DFT results

Within HSE06, a neutral H interstitial in Ti2Ir9Ni (P4/mmm) (48-atom cell, from the pure elements) (remark: doubtful: it includes the strain energy of another functional's geometry) is found to have a formation energy of 0.05 eV.
Within r2SCAN, the (110) surface of zircon-type ScVO4 (I41/amd) (4.8 Å film) is found to have a surface energy per unit area of 0.87 J m⁻².
The (110) face of HfZr2Cu (P4/mmm) (film 11.1 angstroms in thickness) was studied in PBEsol, where its E_vac − EF equals 3.91 eV.
Within PBEsol, an Al_Ge center (next to 2 Si and 2 Sn) in Sn3Ge2Si7 (Pm) (1/4 substitution) is found to have a substitution energy E_sub of 0.45 eV.
Within r2SCAN+SOC, a Pb_In center (next to 12 Cu, 3 In and 1 Mg) in MgCu8In3 (P3m1) (1/9 substitution) is found to have a N(E) within ~0.4 eV of EF of 0.234 states/eV per atom.
Within vdW-DF-cx, a Pd_Ir center (13-fold site) in Ti5MnIr6 (Immm) (1/12 substitution) is found to have a N(E) within ~0.4 eV of EF of 0.756 states/eV per atom, a spin polarisation near the Fermi level of -12.39 %, a total spin magnetic moment of the cell of 4.47 μ_B and a maximum local spin moment of 2.939 μ_B.
The (101) face of TaNb4Mn5 (P4/mmm) (film 11.9 angstroms in thickness) was studied in vdW-DF3-opt1, where its E_vac − EF equals 4.06 eV.
A N_C^{×} center (site 3 of 3) in Nb6C5N (P-31m) (36-atom supercell, elemental reference states) was studied in r2SCAN, where its formation energy equals -1.62 eV.